{"compound": "Si4O5N2 film on the Si(001) substrate", "system": "N vacancy (charge 0; spin moment 1 μB; 0.4 Å into the amorphous Si4O5N2 from the interface; nearest its centre are Si at 1.4 Å, Si at 1.5 Å and Si at 2.0 Å) in a stack", "method": "PBEsol on HSE06 geometries", "remark": "atoms' shifts narrowly missed their lab check; one small model of the interface", "defect-induced initial-state N 1s core-level shift for one atom 2.6 Å from the defect center [eV]": 0.18, "defect-induced initial-state N 1s core-level shift for one atom 2.7 Å from the defect center [eV]": -0.02, "defect-induced initial-state O 1s core-level shift for one atom 2.9 Å from the defect center [eV]": 0.05, "defect-induced initial-state Si 2p core-level shift for one atom 3.1 Å from the defect center [eV]": 0.03, "defect-induced initial-state O 1s core-level shift for one atom 3.2 Å from the defect center [eV]": 0.12, "defect-induced initial-state Si 2p core-level shift for one atom 3.3 Å from the defect center [eV]": 0.18}
{"compound": "Si3N4/Al0.25Ga0.75N (polar faces)", "system": "N dangling bond (backed by two Si and one Ga) (charge -1; 1.3 Å into the amorphous Si3N4 from the interface at the metal face (0001) of Al0.25Ga0.75N; nearest its centre are N at 0.0 Å, Si at 1.7 Å and Si at 1.8 Å) in a stack", "method": "PBEsol on HSE06 geometries", "remark": "atoms' shifts narrowly missed their lab check; one small model of the interface", "defect-induced N 1s XPS binding energy shift in the initial-state approximation for the one atom of the higher-valued of 2 types located 2.9 Å from the center of the defect [eV]": -0.49, "defect-induced initial-state N 1s core-level shift for one atom 3.0 Å from the defect center [eV]": -0.47, "defect-induced chemical shift of the nitrogen 1s binding energy (initial state, one atom, lower-valued of 2 environments at 3.1 Å from the defect centre) [eV]": -0.68, "mean initial-state N 1s core-level shift (CLS) in binding energy due to the defect for 2 atoms at 3.1 Å from its centre (higher in value of 2 inequivalent sets there) [eV]": -0.47, "defect-induced initial-state Ga 2p core-level shift for one atom 3.2 Å from the defect center [eV]": -0.39, "defect-induced initial-state Al 2p core-level shift for one atom 3.2 Å from the defect center [eV]": -0.39}